Ir8ZnGa5As (P4mm), (100) surface by r²SCAN → surface formation energy 1.65 J/m2
bismuth arsenate (I4_1/amd) by a calculation of effective masses (r2SCAN on HSE06's structure, without spin-orbit coupling) → energy separation between the CBM and the opposite-spin conduction band edge 0.00 eV, energy separation to the next conduction band at the CBM 0.18 eV, smallest separation ΔE_min to the next band for near-edge hole states 0.00 eV, lowest hole effective mass in any crystal direction 0.69 m_0, mh* along the heaviest direction 5.61 m_0, energy separation between the VBM and the opposite-spin valence band edge 0.00 eV
arsenic pentoxide (C2/c), (1 1 0) surface plane by r2SCAN+rVV10 → E_vac − E_VBM 9.37 eV
Hf4CN3 (Pm-3m) by r²SCAN → density 13.50 g/cm3, formation energy ΔEcp relative to the most competing phases 13 meV per atom, atomisation energy per atom 7.66 eV atom⁻¹, density of states at the Fermi level 0.26 per eV per atom
wurtzite-derived zinc antimony nitride by r2SCAN+rVV10 → density 6.38 g/cm3, formation energy ΔEcp relative to the most competing phases 52 meV per atom, atomisation energy per atom 3.43 eV atom⁻¹
Li3Ti3V5Co8Si8 (R3m) by r²SCAN → net magnetization 0.00 μB/atom
CrZr31O15N33 (P1) by r²SCAN → computed lowest direct bandgap 0.99 eV
Ni23RuO24 (C2/m) by r2SCAN+U → shear elastic modulus 103 GPa, Young's modulus of elasticity 265 GPa
Y2Zr6N9 (P-31m), point defect He_i by r²SCAN → He–host binding energy for a single guest atom -0.49 eV, effective volume of one added helium atom 1.4 Å³, change in total magnetization of the cell upon insertion of one He atom 0.00 Bohr magnetons
rhombohedral perovskite LaNiO3 by r2SCAN+U → formation energy from the elements -2.48 eV atom⁻¹
silicon diiodide (P6_3/m) by HSE → computed electronic band gap 1.87 eV
Co2IrPt2 (R-3m) by r²SCAN → net magnetization 0.00 μB/atom
HfZr2N2 (R-3m) by r²SCAN → net magnetization 0.00 μB/atom
HfAs2O5 (Pbcn), (1 1 0) surface plane by r²SCAN → surface formation energy 0.48 J/m2
Li2TaGa (P4mm) by r²SCAN → highest magnetic moment on any atom 0.22 Bohr magnetons, magnetization 0.00 T, absolute value of the spin polarization at EF 0.00 %, ferromagnetic stabilization energy relative to the lowest competing magnetic order -18.9 meV per magnetic atom
thallium arsenic selenide (R3m) by r²SCAN → clamped-ion permittivity ε∞ computed with the r2SCAN functional 10.55
Li2MnN (P6/mmm) by r²SCAN → Wulff-averaged surface energy 0.73 J/m2, flatness of the equilibrium crystal shape 1, E_form (5 nm NP) -0.427 eV atom⁻¹
NaTi3ReRu2AlBi (I-4m2), point defect He_i by r²SCAN → He–host binding energy for a single guest atom -0.60 eV, effective volume of one added helium atom 9.0 Å³, change in total magnetization of the cell upon insertion of one He atom 0.00 Bohr magnetons
Zn4Ga6O12S (I-43m) by r²SCAN → net magnetization 0.00 μB/atom
Sr2Pt2In (C2/c), (1 0 1) surface plane by r2SCAN+rVV10 → surface formation energy 0.94 J/m2
ZrRh3Au2 (P-3m1), compare: mixture by LDA against the same mixture relaxed again → formation energy with respect to competing phases (LDA) 27 meV per atom
Li2MnHfO4 (P4122), (111) surface by r2SCAN+U → surface formation energy 1.06 J/m2
Gd8AgGa7O24 (P-1) by r²SCAN (remark: the magnetic order is undecided) → net magnetization 0.00 μB/atom
ScFePd2 (I4/mmm), (1 1 2) surface plane by r²SCAN → electron work function 3.91 eV
RbDySe2 (R-3m) by r2SCAN+rVV10 → mean atomic volume 30.0 Å³ per atom
Ir4GaB3 (Pmmm), spin-unpolarized by r²SCAN → mean atomic volume 12.1 Å³ per atom
NaBa2PI2 (P-3m1) by G0W0 from r2SCAN → computed G₀W₀ quasiparticle band gap 2.70 eV
Hf3HgB4Bi (P3m1) by GGA-PBEsol → net magnetization 0.00 μB/atom
Na2Sr3NdCuZn4Si5 (R3m) by r2SCAN+rVV10 → bulk modulus B0 44 GPa
BaAl4 (Cmcm) by r²SCAN → mean atomic volume 23.9 Å³ per atom
CsRb2Mg2Cl7 (I4/mmm) by r2SCAN+rVV10 → formation energy from the elements -2.32 eV atom⁻¹
ZrNi4Ge2 (P42/mnm), (100) surface, no spin by DFT-LDA → surface formation energy 2.31 J/m2